Simulation summary

[PBEsol+SOC] Hf-Au compound HfAu4 [I4/mmm, #139], with the lattice vectors of NbAu4: computed VBM–CBM gap = 0.00 eV
[mBEEF] La2Pt [Pnma]: DOS near E_F (about ±0.4 eV) = 0.937 states/eV per atom
[DFT-PBEsol] AgErS2 [R-3m]: DOS near E_F (about ±0.2 eV) = 1.502 states/eV per atom, mean carrier speed at the Fermi energy = 0.623 10⁵ m/s, spin polarization near E_F = -85.56 %, largest on-site spin moment = 2.656 μB
[PET-MAD-S 1.6 (machine-learned potential)] Pb2ZrTiN4 [P4mm]: softest optical mode frequency at q = 0 (negative if unstable) = -127.0 cm-1
[SCAN+rVV10] ScSiS3 [P-31m]: volume = 21.4 Å³ per atom
[PBEsol+SOC] Sr2NiO4 (strontium nickel oxide) [Fd-3m, #227]: magnetization M = 0.57 Bohr magnetons per atom
[WC] SiGe [I-4m2], on the lattice of SiSn: computed VBM–CBM gap = 0.00 eV; vs measured: Si0.5Ge0.5 (alloy, amorphous): optical gap = 1.45 eV (film, hydrogenated a-Si,Ge:H, about 50 at.% Ge, glow discharge, Tauc plot)
[DFT (LDA)] C7H4BrNO [P21] (remark: doubtful): electron effective mass m* = 5.75 m0